DFT results

| Formula | Case | Method | Remark | Net s spin on the atom (in its PAW sphere) [electrons] | Net p spin on the atom (in its PAW sphere) [electrons] | Net d spin on the atom (in its PAW sphere) [electrons] |
|---|---|---|---|---|---|---|
| amorphous InGaZnO4 (cooled at 270 K/ps) | In atom (neighbours O at 2.06, 2.10, 2.12, 2.14 and 2.21 Å; nearest metal Ga at 3.08 Å; 5.08 Å from the defect) at an O vacancy (charge +1; the missing O was bonded to 1 In, 1 Ga and 2 Zn; nearest metals Ga at 1.7 Å, In at 2.4 Å, Zn at 2.4 Å, Zn at 2.9 Å and Zn at 3.4 Å) | r²SCAN | a learned potential made the glass; the structure isn't a minimum in HSE06; this form is never the stable one in HSE06 | 0.002 | 0.001 | 0.001 |